First-principles data

Mn3Sn2 [R-3m], (10-11) surface, 4.5 Å film by PBEsol+SOC (remark: not the ground state; doubtful) -> work function Φ 4.7 eV
tetragonal WMo₂Cr [P4mm], (1 1 0) surface, 4.3 Å film by r2SCAN+rVV10 -> work function Φ 4.6 eV
tetragonal Ta₂Mn [I4/mmm], (0 0 1) surface, 4.8 Å film by HSE03 -> work function Φ 3.9 eV
tetragonal RuIr₂Cu₂Al₄ [I4̄m2], (1 0 0) surface, 4.0 Å film by PBEsol -> work function Φ 4.5 eV
Mn₃Sn, (101̄0)-oriented film, about 9 Å thick by PBEsol (remark: doubtful) -> work function Φ 4.4 eV
trigonal Ti₂Rh₃Cu [P3̄m1], (101̄0) surface, 7.4 Å film by rev-vdW-DF2 -> work function Φ 4.3 eV
tetragonal Ta₄Ru₃Al [P4/mmm], (1 1 0) surface, 10.6 Å film by r2SCAN -> work function Φ 4.5 eV
NbFeNi2 [I4/mmm], (100) surface, 5.4 Å film by r2SCAN -> work function Φ 4.4 eV
BaFeSi3 [I4mm], (100) surface, 6.4 Å film by HSE06 (remark: doubtful) -> work function Φ 3.4 eV
tetragonal HfTi₂Al₂ [P4/mbm], (1 0 0) surface, 3.7 Å film by mBEEF -> work function Φ 4.2 eV
monoclinic SrZn₂Sn₂ [P2₁/m], (1 0 0) surface, 4.7 Å film by r2SCAN -> work function Φ 3.8 eV
orthorhombic Rh₃CuZn₂ [Cmmm], (0 1 0) surface, 18.9 Å film by HSE06 -> work function Φ 4.9 eV
monoclinic Fe₅Pd₇ [C2/m], (1 0 0) surface, 19.8 Å film by LDA -> work function Φ 4.5 eV
L21 ScPd₂Ga, (1 1 0) surface, 15.6 Å film by HSE06 -> work function Φ 4.0 eV
hexagonal Mo₂CSi [P6̄m2], (112̄0) surface, 4.4 Å film by MS-B86bl -> work function Φ 4.0 eV
Ti2Ga [Cmcm], (001) surface, 6.8 Å film by LDA -> work function Φ 4.4 eV